Simulation summary

Formula; Case; Functional; Remark; log10 rate constant (cm3 molecule-1 s-1, 100 °C, high-P limit); log10 rate constant (cm3 molecule-1 s-1, 200 °C, high-P limit); log10 rate constant (cm3 molecule-1 s-1, 300 °C, high-P limit); log10 rate constant (cm3 molecule-1 s-1, 400 °C, high-P limit)
the gas-phase abstraction SiCl4 + CH3 → SiCl3 + CH3Cl; -; transition-state theory with Eckart tunneling on r2SCAN-D4//ωB97X-D3(BJ); -; -27.7; -24.4; -22.3; -20.7
gas-phase reaction Si(CH3)3(N(CH3)2) + Si(OCH3)(OSiH3)3 → Si(CH3)3(OSi(OSiH3)3) + N(CH3)3; "second reactant: a molecular model of a methoxy group; surface modeled: silica"; transition-state theory with Eckart tunneling on PBE0-D3(BJ)//ωB97X-D3(BJ); not checked against measurements; -55.0; -47.2; -42.0; -38.4
gas-phase reaction Rh(CH₂CHCH₂)(CO)₂ + HCOOH → Rh(HCOO)(CO)₂ + CH₃CHCH₂; -; transition-state theory with Eckart tunneling on PW6B95-D3(BJ)//ωB97X-D3(BJ); "the same calculation in ωB97M-V missed its lab check on rates; part of the path wasn't followed, so the barrier may be higher"; -24.5; -22.6; -21.2; -20.3
gas-phase reaction HfI4 + Si(OH)2(OSiH3)2 → Hf(OSi(OH)(OSiH3)2)I3 + HI; "second reactant: a molecular model of a geminal silanol; surface modeled: silica"; transition-state theory with Eckart tunneling on PW6B95-D3(BJ)//ωB97X-D3(BJ); "not checked against measurements; another of the model's groups binds in the highest saddle, which may lie too low; overstated, as the saddle lies below the reactants"; -13.7; -14.4; -14.8; -15.1